crystal  symmetry  theory  result
AgAl3As2Se2  #115  r²SCAN  mean Bader charge on silver atoms 0.35 e; mean Bader charge on aluminum atoms 2.13 e; mean Bader charge on arsenic atoms -2.08 e; mean Bader charge on selenium atoms -1.28 e
Na2AuAs  #63  HSE06  computed bandgap 0.79 eV